Calculated properties

MgGeO2 [Pm] / PBE / hole effective mass (harmonic mean over directions) 2.426 m₀